Simulation summary

Calculations on Ba7 O24 Ru8 (space group No. 221) (double counting: following, bands: r2scan, kelvin: 600) with r2SCAN+DMFT at 600 K, paramagnetic, with an assumed rate for phonons yield a ρ_DMFT(600 K) of 189 uOhm cm.
With r2SCAN+DMFT at 600 K with a fixed double counting, paramagnetic, with an assumed rate for phonons, we obtain for eta-W6Fe6C (double counting: fixed, bands: r2scan, kelvin: 600) a ρ_DMFT(600 K) of 71 uOhm cm.
Calculations on CaDy3CrMn3B16 (space group Pm) with r2SCAN+DMFT at 600 K with a fixed double counting, paramagnetic, with an assumed rate for phonons yield a ρ_DMFT(600 K) of 341 uOhm cm.
Calculations on Mg1 Mn3 N1 (space group No. 221) (double counting: fixed, bands: r2scan, kelvin: 600) with r2SCAN+DMFT at 600 K with a fixed double counting, paramagnetic, with an assumed rate for phonons yield a ρ_DMFT(600 K) of 239 uOhm cm and a Seebeck coefficient S of the paramagnetic phase at T = 600 K from DMFT of -2 μV K⁻¹.
Calculations on Fe14 Mn1 Si7 Ti6 (space group No. 148) (double counting: fixed, bands: r2scan, kelvin: 600) with r2SCAN+DMFT at 600 K with a fixed double counting, paramagnetic, with an assumed rate for phonons yield a ρ_DMFT(600 K) of 1034 uOhm cm.
Calculations on triiron silicide (Fe3Si) (space group No. 225) (double counting: fixed, bands: r2scan, kelvin: 600) with r2SCAN+DMFT at 600 K with a fixed double counting, paramagnetic, with an assumed rate for phonons yield a ρ_DMFT(600 K) of 162 uOhm cm and a Seebeck coefficient S of the paramagnetic phase at T = 600 K from DMFT of -12 μV K⁻¹.
Calculations on Co8 Pt1 (space group No. 139) (double counting: fixed, bands: r2scan, kelvin: 600) with r2SCAN+DMFT at 600 K with a fixed double counting, paramagnetic, with an assumed rate for phonons (remark: with mostly assumed scattering) yield a ρ_DMFT(600 K) of 22 uOhm cm.
Calculations on Fe4 Si2 Ti1 V1 (space group No. 123) (double counting: fixed, bands: r2scan, kelvin: 600) with r2SCAN+DMFT at 600 K with a fixed double counting, paramagnetic, with an assumed rate for phonons (remark: with mostly assumed scattering) yield a ρ_DMFT(600 K) of 190 uOhm cm.
Calculations on As1 Mn2 Te1 (space group No. 187) (double counting: fixed, bands: r2scan, kelvin: 600) with r2SCAN+DMFT at 600 K with a fixed double counting, paramagnetic, with an assumed rate for phonons yield a ρ_DMFT(600 K) of 207 uOhm cm and a Seebeck coefficient S of the paramagnetic phase at T = 600 K from DMFT of 2 μV K⁻¹.
With r2SCAN+DMFT at 600 K with a fixed double counting, paramagnetic, with an assumed rate for phonons, we obtain for Cr1 Fe3 Si4 (space group No. 146) (double counting: fixed, bands: r2scan, kelvin: 600) a ρ_DMFT(600 K) of 243 uOhm cm.
Calculations on B1 Co2 Ni1 (space group No. 62) (double counting: fixed, bands: r2scan, kelvin: 600) with r2SCAN+DMFT at 600 K with a fixed double counting, paramagnetic, with an assumed rate for phonons yield a ρ_DMFT(600 K) of 84 uOhm cm.
Calculations on full-Heusler ScCo2Sn (double counting: fixed, bands: r2scan, kelvin: 600) with r2SCAN+DMFT at 600 K with a fixed double counting, paramagnetic, with an assumed rate for phonons (remark: with mostly assumed scattering) yield a ρ_DMFT(600 K) of 121 uOhm cm.
With r2SCAN+DMFT at 600 K with a fixed double counting, paramagnetic, with an assumed rate for phonons, we obtain for Li3 Mn3 Sn2 (space group No. 99) a ρ_DMFT(600 K) of 368 uOhm cm and a Seebeck coefficient S of the paramagnetic phase at T = 600 K from DMFT of -8 μV K⁻¹.
With r2SCAN+DMFT at 600 K, paramagnetic, with an assumed rate for phonons, we obtain for Ca2 N2 Ni1 (space group No. 139) (double counting: following, bands: r2scan, kelvin: 600) a ρ_DMFT(600 K) of 248 uOhm cm.